crystal & theory & κ-weighted median phonon MFP (r2SCAN, BTE, 300 K) [nm] & four-phonon contribution to the total scattering rate of heat-carrying phonons at 300 K (BTE, r2SCAN) [%] \\
\hline
scheelite-type gadolinium vanadate & r2SCAN & 31.8 & 3.2 \\